DFT results

At the rev-vdW-DF2 on r²SCAN+rVV10 geometries level, the reaction Si-N + NH3 → Si-NH2 + H-N of one molecule with one Si-N bond in non-crystalline Si4O5N2 (at one 1.81 Å bond picked for a low transition state, with the attacked Si bonded to 2 O and 2 N, and the leaving N to 3 Si at angles of 86° and 150° to the bond) (remark: barely checked against measurements; a learned potential made the glass; probably about 0.2 eV too low, to judge by coupled cluster on molecules) shows a transition-state energy (relative to the free gas and the empty glass) of 0.39 eV.

At the optB88-vdW//r²SCAN+rVV10 level, the reaction O-[C3H9Si]* + HfI4 → O-HfI3* + [C3H9Si]I at a full inhibitor layer of (dimethylamino)trimethylsilane (bound by SiMe3(NMe2) + H* → SiC3H9* + C2H7N; 2.5 per nm²) on a-HfO2 (6.7 OH/nm²) (1.19 nm² cell) (remark: not checked against measurements; from a constrained structure, not a true saddle; one patch of a glass that a learned potential made) shows a transition-state energy (relative to the separated reactants) of -0.08 eV and an activation barrier (from the adsorbed state) of 0.84 eV.

At the optB88-vdW//r²SCAN+rVV10 level, the reaction MoCl5 → MoCl4* + Cl* at a full inhibitor layer of bis(dimethylamino)dimethylsilane (bound by SiMe2(NMe2)2 + H* → SiC4H12N* + C2H7N; 1.8 per nm²), less one molecule per cell, on amorphous Al2O3 with 7.2 OH per nm² (1.11 nm² cell) (remark: not checked against measurements; one patch of a glass that a learned potential made; the slab has a lower form) shows a transition-state energy (relative to the separated reactants) of -0.97 eV, an activation barrier (from the adsorbed state) of 0.76 eV, a shift of the transition-state energy by the inhibitor (inhibited less uninhibited surface, each at its best site) of 0.61 eV and a reaction energy (from the separated reactants to the adsorbed products) of -1.43 eV.

At the HSE06-D3(BJ)//r²SCAN+rVV10 level, the reaction O-H* + MoCl5 → O-MoCl4* + HCl at a full inhibitor layer of butanoic acid (bound by nPrCOOH + OH* → C4H7O2* + H2O; 3.4 per nm²) on a-SiO2 (4.1 OH/nm²) (1.45 nm² cell) (remark: not checked against measurements; an unconfirmed saddle; one patch of a glass that a learned potential made; the slab has a lower form) shows a transition-state energy (relative to the separated reactants) of 1.65 eV, an activation barrier (from the adsorbed state) of 2.98 eV and a shift of the transition-state energy by the inhibitor (inhibited less uninhibited surface, each at its best site) of 2.16 eV.

At the r²SCAN+rVV10 level, the reaction RuCp2 → C10H9Ru* + H* (by C-H scission; RuCp2 = bis(cyclopentadienyl)ruthenium) at a full inhibitor layer of (dimethylamino)trimethylsilane (bound by SiMe3(NMe2) → SiC5H14N* + ½ H2; 1.9 per nm²), less one molecule per cell, on clean (0001) facet of Ru (1.57 nm² cell) (remark: not checked against measurements; other bonds change too; the inhibitors move aside, over an unknown barrier) shows a transition-state energy (relative to the separated reactants) of -1.95 eV, a shift of the transition-state energy by the inhibitor (inhibited less uninhibited surface, each at its best site) of 0.13 eV and a reaction energy (from the separated reactants to the adsorbed products) of -2.40 eV.

At the r²SCAN+rVV10 level, the reaction Si-O + HCl → Si-Cl + H-O of one molecule with one Si-O bond in p-OSG (SiCOH) with 2 CH3 per 3 Si (cell composition Si27C18O45H54) (mean over 3 typical bonds) (remark: barely checked against measurements; the glass is a bond-switching model; probably about 0.2 eV too low, to judge by coupled cluster on molecules) shows a transition-state energy (relative to the free gas and the empty glass) of 1.20 eV and an activation barrier (from the molecule's lowest state beside the bond) of 1.59 eV.

At the r²SCAN+rVV10 level, the reaction [C2F3O2]* + Ru(EtCp)2 → EtCp* + [C2F3O2]Ru(EtCp)* (Ru(EtCp)2 = bis(ethylcyclopentadienyl)ruthenium) at a full inhibitor layer of CF3COOH (bound by CF3COOH → C2O2F3* + ½ H2; 5.6 per nm²) on bare TiN(100) (1.78 nm² cell) (remark: not checked against measurements; from a constrained structure, not a true saddle) shows a transition-state energy (relative to the separated reactants) of 6.75 eV and an activation barrier (from the adsorbed state) of 7.49 eV.

According to rev-vdW-DF2//r²SCAN+rVV10, the reaction HfCp(NMe2)3 → Hf(C5H5)(NMe2)2* + NMe2* (HfCp(NMe2)3 = (cyclopentadienyl)tris(dimethylamido)hafnium) at a full inhibitor layer of bis(dimethylamino)dimethylsilane (bound by SiMe2(NMe2)2 → SiC4H12N* + C2H6N*; 1.3 per nm²) on clean (110) facet of W (1.48 nm² cell) (remark: not checked against measurements; an unconfirmed saddle; the inhibitors move aside, over an unknown barrier) has a transition-state energy (relative to the separated reactants) of 2.33 eV, an activation barrier (from the adsorbed state) of 2.95 eV and a shift of the transition-state energy by the inhibitor (inhibited less uninhibited surface, each at its best site) of 4.71 eV.

At the ωB97M-V//r²SCAN+rVV10 level, the reaction Si-H* + Ru(cymene)(chd) → Si-Ru(chd)(cymene·H)* (Ru(cymene)(chd) = (1,3-cyclohexadiene)(p-cymene)ruthenium) on Si(100)-2×1:H, with a single H on every dimer atom (1.18 nm² cell) (remark: r2SCAN+rVV10 missed its lab check on barriers; a higher saddle may lie on the way; a lower path may exist) shows a transition-state energy (relative to the separated reactants) of 0.59 eV.

According to rev-vdW-DF2//r²SCAN+rVV10, the reaction [C5H7O2]* + Mo(PhEt)2 → [C5H7O2]Mo(PhEt)* + PhEt (Mo(PhEt)2 = bis(ethylbenzene)molybdenum) at a full inhibitor layer of acetylacetone (enol) (bound by Hacac → C5H7O2* + ½ H2; 3.3 per nm²), less one molecule per cell, on clean (110) facet of Mo (1.54 nm² cell) (remark: not checked against measurements; from a constrained structure, not a true saddle) has a transition-state energy (relative to the separated reactants) of 1.32 eV and an activation barrier (from the adsorbed state) of 2.12 eV.

According to optB88-vdW//r²SCAN+rVV10, the reaction O-[C4H12NSi]* + Ti(NMe2)4 → O-Ti(NMe2)3* + [C4H12NSi]NMe2* (Ti(NMe2)4 = tetrakis(dimethylamido)titanium) at a full inhibitor layer of bis(dimethylamino)dimethylsilane (bound by SiMe2(NMe2)2 + H* → SiC4H12N* + C2H7N; 2.0 per nm²), less one molecule per cell, on a-TiO2 (4.1 OH/nm²) (1.46 nm² cell) (remark: not checked against measurements; from a constrained structure, not a true saddle; one patch of a glass that a learned potential made; the true top may be higher) has a transition-state energy (relative to the separated reactants) of 0.17 eV and an activation barrier (from the adsorbed state) of 1.89 eV.

At the r²SCAN+rVV10 level, the reaction N-H* + MoO2Cl2 → N-MoO2Cl* + HCl at a full inhibitor layer of hexafluoroacetylacetone (enol) (bound by Hhfac + NH2* → C5HO2F6* + NH3; 1.7 per nm²) on a-Si3N4 with an areal density of 4.3 per nm² for NH2 and 4.3 per nm² for NH (1.16 nm² cell) (remark: not checked against measurements; its edge-sharing tetrahedra may be unusually reactive; one patch of a glass that a learned potential made; the slab has a lower form) shows a transition-state energy (relative to the separated reactants) of 0.47 eV, an activation barrier (from the adsorbed state) of 0.95 eV, a reaction energy (from the separated reactants to the adsorbed products) of 0.14 eV and a reaction energy (from the separated reactants to the separated products) of 0.40 eV.

According to rev-vdW-DF2//r²SCAN+rVV10, the reaction Hf(OtBu)4 → C16H35HfO4* + H* (by C-H scission; Hf(OtBu)4 = tetrakis(tert-butoxo)hafnium) at a full inhibitor layer of ethanol (bound by EtOH → C2H5O* + ½ H2; 4.7 per nm²) on clean (111) facet of Cu (1.48 nm² cell) (remark: not checked against measurements; an unconfirmed saddle; the inhibitors move aside, over an unknown barrier) has a transition-state energy (relative to the separated reactants) of 1.17 eV, an activation barrier (from the adsorbed state) of 1.90 eV and a shift of the transition-state energy by the inhibitor (inhibited less uninhibited surface, each at its best site) of 0.70 eV.

According to rev-vdW-DF2//r²SCAN+rVV10, the reaction [C5H7O2]* + Ru(tmm)(CO)3 → [C5H7O2]Ru(tmm)(CO)2* + CO (Ru(tmm)(CO)3 = tricarbonyl(trimethylenemethane)ruthenium) at a full inhibitor layer of acetylacetone (enol) (bound by Hacac + OH* → C5H7O2* + H2O; 3.0 per nm²), less one molecule per cell, on hydroxylated monoclinic ZrO2(-111) with 4.5 bridging OH nm⁻² (1.33 nm² cell) (remark: not checked against measurements; from a constrained structure, not a true saddle; the reference layer relaxed to a lower form) has a transition-state energy (relative to the separated reactants) of 1.96 eV and an activation barrier (from the adsorbed state) of 2.45 eV.

According to optB88-vdW//r²SCAN+rVV10, the reaction Ru(tmm)(CO)3 → C7H5O3Ru* + H* (by C-H scission, and then H2O leaves to the gas; Ru(tmm)(CO)3 = tricarbonyl(trimethylenemethane)ruthenium) at a full inhibitor layer of acetylacetone (enol) (bound by Hacac + OH* → C5H7O2* + H2O; 2.8 per nm²) on (0001) surface of wurtzite CoO bearing 5.7 bridging OH groups per square nanometre, representing cobalt native oxide (1.40 nm² cell) (remark: not checked against measurements; this method nearly closes the oxide's gap) has a transition-state energy (relative to the separated reactants) of 1.39 eV, an activation barrier (from the adsorbed state) of 2.14 eV, a shift of the transition-state energy by the inhibitor (inhibited less uninhibited surface, each at its best site) of 1.19 eV, a reaction energy (from the separated reactants to the adsorbed products) of 1.18 eV and a reaction energy (from the separated reactants to the separated products) of 2.08 eV.

According to optB88-vdW//r²SCAN+rVV10, the reaction [C2H5O]* + MoCl5 → Cl* + [C2H5O]MoCl4 at a full inhibitor layer of ethanol (bound by EtOH + OH* → C2H5O* + H2O; 5.6 per nm²), less one molecule per cell, on Cu2O(100) with 5.6 bridging OH per nm² (a model of copper's native oxide) (1.43 nm² cell) (remark: not checked against measurements; from a constrained structure, not a true saddle) has a transition-state energy (relative to the separated reactants) of -0.78 eV and an activation barrier (from the adsorbed state) of 0.63 eV.